DFT results

crystal & case & theory & remark & result \\
\hline
amorphous Ga-Zn oxide (Ga:Zn = 1:5) & O atom (neighbours Ga at 1.92 Å (which has 4 O), Zn at 1.93 Å (4 O), Zn at 2.10 Å (4 O), Zn at 2.13 Å (4 O)), defect-free, quenched sample 5 & LAK ΔSCF on r2SCAN geometries & not checked against measurements; a learned potential made the glass & core-level O 1s binding-energy shift (relative to its element's mean in the defect-free film) 0.14 eV \\
amorphous indium gallium zinc oxide with an atomic ratio of In:Ga:Zn = 2:3:1 & O atom (neighbours Ga at 1.86 Å (which has 4 O), Ga at 2.09 Å (6 O), In at 2.22 Å (5 O), In at 2.33 Å (5 O); 3.44 Å from the defect) at an O vacancy holding one H (charge -1; as H on metal; the missing O was bonded to 2 In and 2 Ga; nearest metals Ga at 1.8 Å, In at 2.4 Å, Ga at 2.5 Å, In at 3.1 Å and In at 3.3 Å) & r2SCAN ΔSCF & not checked against measurements; a learned potential made the glass; it may ionize in a larger cell; metals trap two of the electrons, and in HSE06 such forms are almost never as stable as charge +1; without the cell's charged background, about 0.2 eV higher per unit of positive charge & core-level O 1s binding-energy shift (relative to its element's mean in the defect-free film) 0.10 eV \\
hydroxylated monoclinic HfO2(-111), with 2.3 terminal OH, 2.3 bridging OH and 2.3 H2O per nm² & O atom (in C9H21O3Ti; bonded to C and Ti, and to Hf of the surface) of the adsorbed product of the step O-H* + Ti(OiPr)4 → O-Ti(OiPr)3* + iPrOH, coverage 0.76 per nm² & r2SCAN ΔSCF on r2SCAN+rVV10 geometries & not checked against measurements; the product may have lower forms & core-level O 1s binding-energy shift (relative to O bonded to C and Ti in gaseous Ti(OiPr)4) -0.47 eV; initial-state part of the O 1s shift (relative to O bonded to C and Ti in gaseous Ti(OiPr)4) 0.52 eV; final-state (screening) part of the O 1s shift (relative to O bonded to C and Ti in gaseous Ti(OiPr)4) -0.99 eV \\
model 2 of the amorphous SiO2/amorphous InGaZnO4 heterostructure & O atom (bonded to 1 Zn at 1.91 Å and 2 In at 2.10 to 2.23 Å; 2.7 Å from the defect's centre; 1.5 Å into the amorphous InGaZnO4 from the interface) at Cu on Ga's site with added H (charge 0; spin moment 1 μB; 3.6 Å into the amorphous InGaZnO4 from the interface) in a stack & HSE06 ΔSCF & atoms' shifts narrowly missed their lab check; one small model of the interface; the mean of any spin-split line; a lower structure may be missing & core-level O 1s binding-energy shift (relative to the mean line inside the amorphous InGaZnO4 without the defect) -0.51 eV \\
OH-terminated β-Ga2O3(010) with 5.8 terminal and 5.8 bridging hydroxyls per nm² & O atom (bonded to C, and to Ga of the surface; accepting an H bond from O) of intact adsorbed HCOOH, adsorbed at a surface density of 0.73 × 10¹⁴ per cm² & PBEsol ΔSCF on r2SCAN+rVV10 geometries & not checked against measurements; partly dissociated, with a bond stretched by over 18%; at best metastable, as a reacted form is lower & core-level O 1s binding-energy shift (relative to O bonded to C in gaseous HCOOH) -1.15 eV \\
pristine C54 TiSi2(001) & O atom (bonded to C, and to Si and Ti of the surface; one of 2 alike) of intact adsorbed Mo(CO)6, adsorbed at a surface density of 0.64 × 10¹⁴ per cm² & RPBE ΔSCF on r2SCAN+rVV10 geometries & not checked against measurements; the thin slab distorts; the surface is metastable, as it has a lower form; at best metastable, as a reacted form is lower & core-level O 1s binding-energy shift (relative to O bonded to C in gaseous hexacarbonylmolybdenum, after adding the adsorbate-free surface's work function) -4.26 eV \\
amorphous In-Ga oxide (In:Ga = 2:1) & O atom (neighbours In at 2.06 Å (which has 6 O), In at 2.18 Å (6 O), In at 2.24 Å (6 O), In at 2.48 Å (5 O); 2.58 Å from the defect) at an O vacancy holding one H (charge +1; as H on metal; the missing O was bonded to 2 In and 1 Ga; nearest metals Ga at 1.9 Å, In at 2.1 Å, In at 2.7 Å, In at 3.3 Å and In at 3.5 Å) & LAK ΔSCF on r2SCAN geometries & not checked against measurements; a learned potential made the glass; without the cell's charged background, about 0.2 eV higher per unit of positive charge & core-level O 1s binding-energy shift (relative to its element's mean in the defect-free film) 0.15 eV \\
amorphous SiO2 between Mo(110) electrodes with 1.8 more O per nm² & O atom (bonded to 1 Si at 1.61 Å and 1 Ti at 1.89 Å with an angle of 99°; bonded to the added Ti; 3.3 Å into the amorphous SiO2 from the electrode's outer plane) at Ti on Si's site (2.5 Å into the amorphous SiO2 from the electrode's outer plane) in a stack & LAK ΔSCF on r2SCAN geometries & atoms' shifts narrowly missed their lab check; one small model of the interface; the stack has a lower, rebuilt form; includes a wider rearrangement of the stack & core-level O 1s binding-energy shift (relative to the same atom without the defect) -1.74 eV \\
amorphous SiO2 with an amorphous HfO2 overlayer & O atom (bonded to 4 Hf at 2.06 to 2.44 Å; 4.1 Å from the defect's centre; 2.8 Å into the amorphous HfO2 from the interface) at interstitial O (charge -2; 0.3 Å into the amorphous SiO2 from the interface) in a stack & HSE06 ΔSCF & atoms' shifts narrowly missed their lab check; one small model of the interface; includes a wider rearrangement of the stack; atoms move off their sites & core-level O 1s binding-energy shift (relative to the same atom without the defect) 0.07 eV \\
amorphous In-Zn oxide (In:Zn = 2:1) & O atom (neighbours In at 2.08 Å (which has 5 O), In at 2.09 Å (5 O), In at 2.13 Å (5 O); 2.63 Å from the defect) at an O vacancy holding one H (charge +1; as H on metal; the missing O was bonded to 3 In and 1 Zn; nearest metals In at 2.1 Å, In at 2.2 Å, In at 2.5 Å, Zn at 2.7 Å and In at 3.6 Å) & LAK ΔSCF on r2SCAN geometries & not checked against measurements; a learned potential made the glass; includes a lasting rearrangement of the glass; without the cell's charged background, about 0.2 eV higher per unit of positive charge & core-level O 1s binding-energy shift (relative to its element's mean in the defect-free film) -0.06 eV \\
Si(111)–SiO2 interface & O atom (bonded to 2 Si at 1.62 to 1.64 Å with an angle of 154°; 1.9 Å from the defect's centre; 1.0 Å into the amorphous SiO2 from the interface) at a Si vacancy (charge 0; 0.9 Å into the Si from the interface) in a stack & r2SCAN ΔSCF on HSE06 geometries & atoms' shifts narrowly missed their lab check; one small model of the interface & core-level O 1s binding-energy shift (relative to the mean line inside the amorphous SiO2 without the defect) -0.83 eV \\
amorphous indium gallium zinc oxide with an atomic ratio of In:Ga:Zn = 10:1:1 & O atom (of a hydroxyl; neighbours In at 2.19 Å (which has 6 O), In at 2.20 Å (4 O); H at 0.992 Å; 0.99 Å from the defect) at interstitial H (charge -1; as a hydroxyl; nearest metals In at 2.7 Å, In at 2.8 Å, In at 2.8 Å, In at 3.0 Å and In at 3.0 Å) & r2SCAN ΔSCF & a learned potential made the glass; metals trap two of the electrons, and in HSE06 such forms are almost never as stable as charge +1; includes a lasting rearrangement of the glass; without the cell's charged background, about 0.2 eV higher per unit of positive charge & core-level O 1s binding-energy shift (relative to its element's mean in the defect-free film) 0.53 eV \\
Si2N2O on Si(001) & O atom (bonded to 2 Si at 1.59 to 1.60 Å with an angle of 120°; 3.8 Å from the defect's centre; 4.0 Å into the amorphous Si2N2O from the interface) at an N vacancy (charge +1; 0.7 Å into the amorphous Si2N2O from the interface) in a stack & r2SCAN ΔSCF on HSE06 geometries & atoms' shifts narrowly missed their lab check; one small model of the interface; atoms move off their sites & core-level O 1s binding-energy shift (relative to the same atom without the defect) 0.41 eV \\
HfO2 (amorphous) on WSe2 (monolayer) & O atom (bonded to 4 Hf at 2.10 to 2.40 Å; 2.5 Å from the defect's centre; 3.1 Å into the amorphous HfO2 from the interface) at an O vacancy (charge 0; 4.2 Å into the amorphous HfO2 from the interface) in a stack & PBEsol ΔSCF on HSE06+D3(BJ) geometries & atoms' shifts narrowly missed their lab check; one small model of the interface & core-level O 1s binding-energy shift (relative to the mean line inside the amorphous HfO2 without the defect) -0.34 eV; initial-state part of the O 1s shift (relative to the mean line inside the amorphous HfO2 without the defect) -0.21 eV; final-state (screening) part of the O 1s shift (relative to the mean line inside the amorphous HfO2 without the defect) -0.13 eV \\
amorphous InGaO_x (In/Ga = 1/5) & O atom (of a hydroxyl; neighbours Ga at 1.84 Å (which has 4 O), In at 2.10 Å (6 O); H at 0.987 Å; 0.99 Å from the defect) at interstitial H (charge -1; as a hydroxyl; nearest metals Ga at 2.2 Å, In at 2.6 Å, Ga at 2.8 Å, Ga at 2.8 Å and Ga at 3.1 Å) & r2SCAN ΔSCF & a learned potential made the glass; metals trap two of the electrons, and in HSE06 such forms are almost never as stable as charge +1; includes a lasting rearrangement of the glass; without the cell's charged background, about 0.2 eV higher per unit of positive charge & core-level O 1s binding-energy shift (relative to its element's mean in the defect-free film) 0.53 eV \\
Si(001)–Al2O3 interface & O atom (bonded to 2 Si at 1.65 Å with an angle of 149°; 3.5 Å from the defect's centre; 0.2 Å into the Si from the interface) at an O vacancy (charge 0; 2.8 Å into the amorphous Al2O3 from the interface) in a stack & PBEsol ΔSCF on HSE06 geometries & atoms' shifts narrowly missed their lab check; one small model of the interface & core-level O 1s binding-energy shift (relative to the same atom without the defect) -0.08 eV; initial-state part of the O 1s shift (relative to the same atom without the defect) -0.08 eV; final-state (screening) part of the O 1s shift (relative to the same atom without the defect) 0.00 eV \\
GaN(10-10) surface with every topmost Ga capped by one NH2 and every topmost N by one H & O atom (bonded to Mo; accepting an H bond from N; one of 2 alike) of intact adsorbed MoO2Cl2, adsorbed at a surface density of 1.01 × 10¹⁴ per cm² & r2SCAN ΔSCF on r2SCAN+rVV10 geometries & not checked against measurements; less sure, as electrons probably drifted into a level that the hole pulls down & core-level O 1s binding-energy shift (relative to O bonded to Mo in gaseous MoO2Cl2) -3.62 eV; final-state (screening) part of the O 1s shift (relative to O bonded to Mo in gaseous MoO2Cl2) -1.51 eV \\
amorphous indium gallium zinc oxide with an atomic ratio of In:Ga:Zn = 1:3:2 & O atom (neighbours Ga at 1.82 Å (which has 4 O), Zn at 1.91 Å (4 O), Zn at 1.94 Å (4 O); 2.64 Å from the defect) at interstitial H (charge -1; as H on metal; nearest metals Zn at 1.6 Å, Ga at 1.9 Å, Ga at 2.7 Å, Zn at 2.7 Å and Zn at 3.6 Å) & LAK ΔSCF on r2SCAN geometries & not checked against measurements; a learned potential made the glass; usually not the lowest form at this charge; without the cell's charged background, about 0.2 eV higher per unit of positive charge & core-level O 1s binding-energy shift (relative to its element's mean in the defect-free film) -0.81 eV \\
amorphous In3GaZn2O8 with an amorphous HfO2 overlayer & O atom (bonded to 1 O at 1.46 Å and 2 Hf at 2.19 to 2.32 Å; 2.7 Å from the defect's centre; 3.9 Å into the amorphous HfO2 from the interface) at interstitial O (charge 0; 2.8 Å into the amorphous HfO2 from the interface) in a stack & r2SCAN ΔSCF on HSE06 geometries & atoms' shifts narrowly missed their lab check; one small model of the interface; includes a wider rearrangement of the stack; atoms move off their sites; a final state kept from drawing electrons into an empty level & core-level O 1s binding-energy shift (relative to the mean line inside the amorphous HfO2 without the defect) 2.31 eV \\
amorphous InGaZnO4 with a surface OH density of 6.9 nm⁻² & O atom (in C8H19N2OW; bonded to H and W; accepting an H bond from O) of the adsorbed product of the step O-W(NtBu)2(NMe2)* + H2O → O-W(NtBu)2(OH)* + HNMe2 (earlier: W(NtBu)2(NMe2)2 binds at O-H and loses NMe2 as HNMe2), adsorbed at a surface density of 0.86 × 10¹⁴ per cm² & r2SCAN ΔSCF on r2SCAN+rVV10 geometries & not checked against measurements; one small patch, and a learned potential made the glass; the surface is metastable, as it has a lower form; the product may have lower forms & core-level O 1s binding-energy shift (relative to O bonded to 2 H in gaseous H2O) -3.33 eV; initial-state part of the O 1s shift (relative to O bonded to 2 H in gaseous H2O) 0.13 eV; final-state (screening) part of the O 1s shift (relative to O bonded to 2 H in gaseous H2O) -3.46 eV \\
amorphous InZnO_x (In/Zn = 1/5) & O atom (neighbours Zn at 2.07 Å (which has 4 O), In at 2.11 Å (4 O), In at 2.12 Å (4 O), Zn at 2.23 Å (4 O); 2.32 Å from the defect) at an O vacancy (charge +2; the missing O was bonded to 3 In and 1 Zn; nearest metals In at 2.3 Å, In at 2.4 Å, In at 2.7 Å, Zn at 2.8 Å and Zn at 3.2 Å) & LAK ΔSCF on r2SCAN geometries & not checked against measurements; a learned potential made the glass; without the cell's charged background, about 0.2 eV higher per unit of positive charge & core-level O 1s binding-energy shift (relative to its element's mean in the defect-free film) 0.66 eV \\
amorphous InGaZnO4 with an amorphous HfO2 overlayer & O atom (bonded to 3 Hf at 2.00 to 2.21 Å; 1.8 Å from the defect's centre; 1.8 Å into the amorphous HfO2 from the interface) at an O vacancy (charge +2; 1.8 Å into the amorphous HfO2 from the interface) in a stack & HSE06 ΔSCF & atoms' shifts narrowly missed their lab check; one small model of the interface & core-level O 1s binding-energy shift (relative to the same atom without the defect) 1.05 eV \\
amorphous indium gallium zinc oxide with an atomic ratio of In:Ga:Zn = 2:1:1 & O atom (neighbours Zn at 1.96 Å (which has 4 O), In at 2.12 Å (6 O), In at 2.22 Å (6 O), In at 2.32 Å (5 O); 2.15 Å from the defect) at an O vacancy (charge 0; the missing O was bonded to 3 In and 1 Zn; nearest metals In at 1.8 Å, Zn at 2.1 Å, In at 2.3 Å, In at 2.3 Å and Ga at 3.3 Å) & LAK ΔSCF on r2SCAN geometries & not checked against measurements; a learned potential made the glass & core-level O 1s binding-energy shift (relative to its element's mean in the defect-free film) -0.48 eV \\
HfO2/SiO2 gate stack on Si(001) & O atom (bonded to 2 Si at 1.66 to 1.67 Å with an angle of 166°; 5.5 Å from the defect's centre; 2.8 Å into the amorphous SiO2 from the Si/SiO2 interface at the channel's lower face) at an O vacancy (charge 0; 2.6 Å into the amorphous SiO2 from the SiO2/HfO2 interface nearest the channel's lower face) in a stack & r2SCAN ΔSCF on HSE06 geometries & atoms' shifts narrowly missed their lab check; one small model of the interface & core-level O 1s binding-energy shift (relative to the same atom without the defect) -0.03 eV \\
amorphous GaZnO_x (Ga/Zn = 5/1) & O atom (of a hydroxyl; neighbours Ga at 1.89 Å (which has 5 O), Ga at 1.89 Å (4 O); H at 1.001 Å; 1.0 Å from the defect) at interstitial H (charge -1; as a hydroxyl; nearest metals Ga at 2.4 Å, Ga at 2.5 Å, Ga at 2.5 Å, Ga at 2.6 Å and Zn at 2.6 Å) & r2SCAN ΔSCF & a learned potential made the glass; metals trap two of the electrons; includes a lasting rearrangement of the glass; without the cell's charged background, about 0.2 eV higher per unit of positive charge & core-level O 1s binding-energy shift (relative to its element's mean in the defect-free film) 1.24 eV \\
amorphous InGaO_x (In/Ga = 3/1) & O atom (of a hydroxyl; neighbours In at 2.13 Å (which has 6 O), Ga at 2.20 Å (5 O), In at 2.25 Å (6 O); H at 0.974 Å; 0.97 Å from the defect) at interstitial H (charge +1; as a hydroxyl; nearest metals Ga at 2.2 Å, In at 2.6 Å, In at 2.6 Å, In at 2.7 Å and In at 2.7 Å) & LAK ΔSCF on r2SCAN geometries & a learned potential made the glass; without the cell's charged background, about 0.2 eV higher per unit of positive charge & core-level O 1s binding-energy shift (relative to its element's mean in the defect-free film) 1.94 eV \\
monoclinic HfO2(001) film with Ti3AlC(001) top and bottom electrodes & added O atom (bonded to 1 Al at 1.86 Å and 2 Hf at 2.02 to 2.20 Å; 1.9 Å into the monoclinic HfO2(001) from the electrode's outer plane) at interstitial O (1.9 Å into the monoclinic HfO2(001) from the electrode's outer plane) in a stack & LAK ΔSCF on r2SCAN geometries & atoms' shifts narrowly missed their lab check; one small model of the interface; the stack's own moments are left out; the shift's zero is unsure by a few tenths of an eV & core-level O 1s binding-energy shift (relative to the mean line 3 to 5.5 Å from the metal in the monoclinic HfO2(001) without the defect) -0.89 eV \\
cubic scandium(III) oxide & hydrogen–magnesium complex (H_{i}–Mg_{Sc}), charge 0, on the Sc site with 6 O at 2.08 to 2.16 Å, atom: O with 1 H at 1.02 Å, 1 Mg at 2.19 Å, 3 Sc at 2.21 to 2.36 Å and 1 O at 2.55 Å, 1.0 Å from the defect & HSE06 ΔSCF on r2SCAN geometries & such values missed their lab check & core-level O 1s binding-energy shift (relative to the perfect crystal) 1.76 eV \\
amorphous HfO2 on amorphous Al2O3 & O atom (bonded to 4 Hf at 2.06 to 2.50 Å; 2.6 Å from the defect's centre; 4.3 Å into the amorphous HfO2 from the interface) at an O vacancy (charge 0; 5.1 Å into the amorphous HfO2 from the interface) in a stack & r2SCAN ΔSCF on HSE06 geometries & atoms' shifts narrowly missed their lab check; one small model of the interface & core-level O 1s binding-energy shift (relative to the same atom without the defect) 0.00 eV \\
amorphous In-Ga-Zn oxide (In:Ga:Zn = 1:2:1) & hydroxyl's O at interstitial H (charge +1) & HSE06 ΔSCF on r2SCAN geometries & a learned potential made the glass; without the cell's charged background, about 0.2 eV higher per unit of positive charge; some sites include a lasting rearrangement of the glass & core-level O 1s binding-energy shift (relative to its element's mean in the defect-free film, mean over 32 sites) 1.51 eV; core-level O 1s binding-energy shift (relative to its element's mean in the defect-free film, lowest of 32 sites) 0.75 eV; core-level O 1s binding-energy shift (relative to its element's mean in the defect-free film, highest of 32 sites) 2.39 eV; core-level O 1s binding-energy shift (relative to its element's mean in the defect-free film, mean over the 8 sites where it's bonded to 2 Ga) 1.82 eV; core-level O 1s binding-energy shift (relative to its element's mean in the defect-free film, mean over the 5 sites where it's bonded to 1 Ga and 1 Zn) 1.46 eV; core-level O 1s binding-energy shift (relative to its element's mean in the defect-free film, mean over the 3 sites where it's bonded to 2 In and 1 Zn) 1.35 eV \\
amorphous indium gallium zinc oxide with an atomic ratio of In:Ga:Zn = 5:1:6 & O atom (neighbours Zn at 1.94 Å (which has 4 O), Zn at 2.08 Å (5 O), In at 2.12 Å (6 O)), pristine structure from quench run 7 & HSE06 ΔSCF on r2SCAN geometries & not checked against measurements; a learned potential made the glass & core-level O 1s binding-energy shift (relative to its element's mean in the defect-free film) -0.55 eV \\
romarchite (stannous oxide) & hydrogen–fluorine complex (H_{i}–F_{O}), charge 0, atom: O with 4 Sn at 2.20 to 2.30 Å and 1 F at 2.80 Å, 2.6 Å from the defect & HSE06 ΔSCF on r2SCAN geometries & such values missed their lab check & core-level O 1s binding-energy shift (relative to the perfect crystal) 0.00 eV \\